## V5Sb(PO4)6 (P1)
r²SCAN+U results
magnetic polarization J: 0.054 T

## C13H13BrF3NO5 (P-1, #2)
r²SCAN+rVV10 results
closest H–O contact distance: 0.98 Å
closest H–N contact distance: 1.01 Å
closest C–H contact distance: 1.08 Å
closest C–O contact distance: 1.22 Å
closest C–F contact distance: 1.33 Å
minimum C–C interatomic distance: 1.39 Å

## Sr2In3Ga4Al (P-4m2, #115)
r²SCAN results
product of resistivity and electron mean free path along the least favourable axis: 87.7 ×10⁻¹⁶ Ω m²

## ordered Zr0.5Ti0.5Fe2 (F-43m, #216)
r²SCAN results
remark: metallic, and in good metals electrons carry most of the heat
Pugh ratio (K/G): 1.65
longitudinal sound velocity: 6.00 km/s
transverse speed of sound: 3.47 km/s
mean acoustic wave velocity: 3.85 km/s
θ_Debye: 475 K
minimum lattice contribution to the thermal conductivity: 1.2 W m-1 K-1

## Pd5GeBi (P4/mmm)
r²SCAN results
density of states at the Fermi level: 0.39 per eV per atom

## GeNbS3 (Pnma, #62)
r²SCAN+rVV10 results
interband imaginary permittivity ε″ at 3 eV: 2.8
interband imaginary permittivity ε″ at 5 eV: 8.7

## Sc2NiOs3 (R-3m, #166)
r²SCAN results
CIE L*: 84
a* value: -1
CIE 1976 b* coordinate: 2
CIELAB chroma C*: 2

## LaScZnGa (F-43m, #216)
r²SCAN results
Zn 3d PDOS per atom integrated over occupied states: 9.9
barycentre of the filled part of the Zn 3d band referenced to the Fermi energy: -7.28 eV
Ga 4s PDOS per atom integrated over occupied states: 1.3
barycentre of the filled part of the Ga 4s band referenced to the Fermi energy: -6.00 eV
Ga 4p PDOS per atom integrated over occupied states: 2.6
barycentre of the filled part of the Ga 4p band referenced to the Fermi energy: -1.77 eV

## Sr2CaWO6 (P21/c)
r²SCAN results
unsigned quadrupole coupling constant (QCC) of Ca: 0.590 MHz
max. NQR freq. (Ca): 0.120 MHz
electric field gradient (EFG) Vzz at tungsten nuclei: 2.85 ×10²¹ V/m²
tungsten electric field gradient (EFG) asymmetry parameter: 0.96

## CrMn3Co4 (I4/mmm, #139)
r²SCAN results
magnetic polarization J: 1.58 T
spin polarization of the density of states at the Fermi level: -41 %

## CuRh5S8 (F-43m, #216)
r²SCAN results
V/N: 17.0 Å3/atom

## La3CuAu (Cmcm)
r²SCAN results
closest La–Cu contact distance: 3.13 Å
closest La–Au contact distance: 3.18 Å

## BaMnSe3 (P6_3/mmc, #194)
r²SCAN+rVV10 results
orbital-resolved DOS at EF for Ba 5d (eV⁻¹ per Ba atom): 0.034
orbital-resolved DOS at EF for Mn 3d (eV⁻¹ per Mn atom): 0.091
orbital-resolved DOS at EF for Se 4p (eV⁻¹ per Se atom): 0.085

## Y3As2S (P-3m1, #164)
r²SCAN results
orbital-resolved DOS at EF for Y 4d (eV⁻¹ per Y atom): 0.40
orbital-resolved DOS at EF for As 4s (eV⁻¹ per As atom): 0.002
orbital-resolved DOS at EF for As 4p (eV⁻¹ per As atom): 0.078
orbital-resolved DOS at EF for S 3p (eV⁻¹ per S atom): 0.049

## RbPa(PO4)2 (P-3)
r²SCAN results
enthalpy of formation: -2.87 eV atom⁻¹

## W3FeB4 (Pmm2, #25)
r²SCAN with spin–orbit coupling results
Fe orbital moment for magnetization along the b axis: 0.091 μB
orbital magnetic moment of iron with spins along c: 0.066 μB

## Na2SiSe4 (C2/m)
r²SCAN+rVV10 results
average partial charge on sodium by Bader partitioning: 0.88 e
average partial charge on silicon by Bader partitioning: 2.30 e
average partial charge on selenium by Bader partitioning: -1.01 e

## CeMn2I8 (C2/m)
r²SCAN+U+rVV10 results
calculated band gap: 0.74 eV

## C5H12CuIN2S (P-1, #2)
r²SCAN+rVV10 results
electric field gradient (EFG) Vzz at copper nuclei: -3.38 ×10²¹ V/m²
copper electric field gradient (EFG) asymmetry parameter: 0.20
unsigned quadrupole coupling constant (QCC) of Cu: 18.0 MHz
max. NQR freq. (Cu): 9.05 MHz
electric field gradient (EFG) Vzz at sulfur nuclei: 21.1 ×10²¹ V/m²
sulfur electric field gradient (EFG) asymmetry parameter: 0.19

## Ca2SnSe3 (Immm, #71)
r²SCAN+rVV10 results
average partial charge on calcium by Bader partitioning: 1.50 e
average partial charge on tin by Bader partitioning: 0.95 e
average partial charge on selenium by Bader partitioning: -1.31 e

## Ba2Mn(PO4)2 (P2_1/c, #14)
r²SCAN+U results
incompressibility: 70 GPa

## GeSi2As3 (C2/m)
r²SCAN+rVV10 results
Pugh ratio (K/G): 1.40
longitudinal sound velocity: 3.90 km/s
transverse speed of sound: 2.36 km/s
mean acoustic wave velocity: 2.61 km/s
θ_Debye: 273 K
minimum lattice contribution to the thermal conductivity: 0.59 W m-1 K-1

## Ba4Ru3O10 (Cmce, #64)
r²SCAN results
effective mass of electrons: 11.00 m₀

## C28H34N4O2 (P-1, #2)
r²SCAN+rVV10 results
average partial charge on carbon by Bader partitioning: 0.20 e
average partial charge on hydrogen by Bader partitioning: 0.06 e
average partial charge on oxygen by Bader partitioning: -1.25 e
average partial charge on nitrogen by Bader partitioning: -1.26 e